r2SCAN+rVV10 gives Sn3S2Br2 (C2/m) a shear elastic modulus of 15 GPa and a Young's modulus E of 39 GPa.

PBEsol, with the gap widened to HSE06's predicts that 1T-tin diselenide has an ion-clamped dielectric constant (Eg increased to the HSE06 value) of 9.7 and an ε_static (Eg widened to the HSE06 value) of 17.7.